Simulation summary

With DFT-r2SCAN, we obtain for the hexagonal Ba2Cl2PTl (11-20) surface (space group P-6m2, hexagonal) (8.9 Å thick film) a mean nearest-neighbour distance of 3.023 Å, an extent of the slab's atomic coordinates along the surface normal of 6.630 Å and a minimum atomic pair distance r_min of 2.913 Å.

Calculations on the NaCl-type CTh (001) surface (5.3 Å thick film) with DFT-r2SCAN yield a mean nearest-neighbour distance of 2.350 Å, an extent of the slab's atomic coordinates along the surface normal of 2.551 Å and a minimum atomic pair distance r_min of 2.350 Å.

With DFT-HSE06, we obtain for a (001) slab of monoclinic MgY2F8 (magnesium yttrium fluoride) (space group C2/m, monoclinic) (4.3 Å thick film) a mean nearest-neighbour distance of 2.047 Å, an extent of the slab's atomic coordinates along the surface normal of 3.099 Å and a minimum atomic pair distance r_min of 1.961 Å.

With DFT-r2SCAN, we obtain for a (110) slab of tetragonal Hf3ZrC4 (hafnium zirconium carbide) (space group P4/mmm, tetragonal) (6.9 Å thick film) a mean nearest-neighbour distance of 2.270 Å, an extent of the slab's atomic coordinates along the surface normal of 4.634 Å and a minimum atomic pair distance r_min of 2.227 Å.

With DFT-r2SCAN, we obtain for the orthorhombic intermetallic Ni3Cu2Ga (100) surface (space group Cmmm, orthorhombic) (5.5 Å thick film) a mean nearest-neighbour distance of 2.432 Å, an extent of the slab's atomic coordinates along the surface normal of 3.805 Å and a minimum atomic pair distance r_min of 2.385 Å.

With DFT-r2SCAN, we obtain for the tetragonal intermetallic RhNi4Al5 (110) surface (space group P4/mmm, tetragonal) (8.2 Å thick film) a mean nearest-neighbour distance of 2.438 Å, an extent of the slab's atomic coordinates along the surface normal of 6.385 Å and a minimum atomic pair distance r_min of 2.377 Å.

With DFT-r2SCAN, we obtain for the (11-20) surface of HfV3C4 (space group R-3m) (6.0 Å film) a mean nearest-neighbour distance of 1.976 Å, an extent of the slab's atomic coordinates along the surface normal of 4.770 Å and a minimum atomic pair distance r_min of 1.908 Å.

Calculations on the tetragonal intermetallic Pd4NiIn5 (110) surface (space group P4/mmm, tetragonal) (9.1 Å thick film) with DFT-r2SCAN yield a mean nearest-neighbour distance of 2.726 Å, an extent of the slab's atomic coordinates along the surface normal of 7.169 Å and a minimum atomic pair distance r_min of 2.570 Å.

Calculations on a (110) slab of orthorhombic V2MoSi (vanadium molybdenum silicide) (space group Ama2, orthorhombic) (5.8 Å thick film) with DFT-r2SCAN yield a mean nearest-neighbour distance of 2.412 Å, an extent of the slab's atomic coordinates along the surface normal of 4.508 Å and a minimum atomic pair distance r_min of 2.319 Å.

With DFT-PBEsol, we obtain for a film, in (100) orientation, of intermetallic Pd4Au4Bi (about 9 Å thick, orientation given in the ordered crystal's axes, with copper in place of the outermost gold) a mean nearest-neighbour distance of 2.685 Å, a vertical height h between the lowest and highest atoms of 6.917 Å and a substituent–host nearest-neighbor distance in the film of 2.598 Å.

Calculations on a 2D sheet of hexagonal CaC12 (calcium carbide) (space group P6/mmm, hexagonal) (2 monolayers) with r2SCAN+D3(BJ) yield a mean nearest-neighbour distance of 1.525 Å, a vertical height h between the lowest and highest atoms of 12.23 Å and an average interlayer spacing of 7.691 Å.

With DFT-PBEsol, we obtain for the rhombohedral intermetallic FeCoNi3 (11-20) surface (space group R3m, rhombohedral) (4.9 Å thick film) a mean nearest-neighbour distance of 2.367 Å, an extent of the slab's atomic coordinates along the surface normal of 3.660 Å and a minimum atomic pair distance r_min of 2.348 Å.

Calculations on the tetragonal intermetallic VW3Cr4 (110) surface (space group P4/mmm, tetragonal) (8.4 Å thick film) with DFT-r2SCAN yield a mean nearest-neighbour distance of 2.505 Å, an extent of the slab's atomic coordinates along the surface normal of 6.323 Å and a minimum atomic pair distance r_min of 2.449 Å.

Calculations on a (100) slab of orthorhombic Rh2Si (rhodium silicide) (space group Pnma, orthorhombic) (10.7 Å thick film) with DFT-r2SCAN yield a mean nearest-neighbour distance of 2.418 Å, an extent of the slab's atomic coordinates along the surface normal of 10.24 Å and a minimum atomic pair distance r_min of 2.378 Å.

Calculations on the tetragonal CdGeN2 (110) surface (space group I-42d, tetragonal) (6.9 Å thick film) with DFT-HSE06 yield a mean nearest-neighbour distance of 1.895 Å, an extent of the slab's atomic coordinates along the surface normal of 5.852 Å and a minimum atomic pair distance r_min of 1.748 Å.

Calculations on the (100) surface of HfAuN (space group I4/mmm) (5.8 Å film) with DFT-r2SCAN yield a mean nearest-neighbour distance of 2.276 Å, an extent of the slab's atomic coordinates along the surface normal of 3.998 Å and a minimum atomic pair distance r_min of 2.016 Å.

Calculations on a (100) slab of tetragonal BaScSi (barium scandium silicide) (space group P4/nmm, tetragonal) (7.2 Å thick film) with DFT-r2SCAN yield a mean nearest-neighbour distance of 2.951 Å, an extent of the slab's atomic coordinates along the surface normal of 5.778 Å and a minimum atomic pair distance r_min of 2.701 Å.

Calculations on the trigonal CdGeO6Te (11-20) surface (space group P312, trigonal) (10.1 Å thick film) with DFT-r2SCAN yield a mean nearest-neighbour distance of 1.897 Å, an extent of the slab's atomic coordinates along the surface normal of 9.617 Å and a minimum atomic pair distance r_min of 1.702 Å.

With DFT-HSE06, we obtain for the trigonal Br6GeSbTl (11-20) surface (space group P312, trigonal) (10.7 Å thick film) a mean nearest-neighbour distance of 2.724 Å, an extent of the slab's atomic coordinates along the surface normal of 9.940 Å and a minimum atomic pair distance r_min of 2.471 Å.

With DFT-r2SCAN, we obtain for the (110) surface of Zr6C2N (space group P42/mnm) (7.7 Å film) a mean nearest-neighbour distance of 2.250 Å, an extent of the slab's atomic coordinates along the surface normal of 6.742 Å and a minimum atomic pair distance r_min of 2.188 Å.

Calculations on the tetragonal intermetallic Rh4Ni5 (100) surface (space group I4/mmm, tetragonal) (15.5 Å thick film) with DFT-r2SCAN yield a mean nearest-neighbour distance of 2.511 Å, an extent of the slab's atomic coordinates along the surface normal of 14.21 Å and a minimum atomic pair distance r_min of 2.365 Å.

Calculations on the (0001) surface of CaO (space group P63/mmc) (9.5 Å film) with DFT-HSE06 yield a mean nearest-neighbour distance of 2.300 Å, an extent of the slab's atomic coordinates along the surface normal of 7.090 Å and a minimum atomic pair distance r_min of 2.300 Å.

Calculations on the trigonal intermetallic SrMgCu2Zn2 (11-20) surface (space group P-3m1, trigonal) (8.6 Å thick film) with DFT-r2SCAN yield a mean nearest-neighbour distance of 2.631 Å, an extent of the slab's atomic coordinates along the surface normal of 6.473 Å and a minimum atomic pair distance r_min of 2.414 Å.

With DFT-HSE06, we obtain for the (001) surface of La2WN4 (space group Fddd) (6.6 Å film) a mean nearest-neighbour distance of 2.006 Å, an extent of the slab's atomic coordinates along the surface normal of 4.909 Å and a minimum atomic pair distance r_min of 1.850 Å.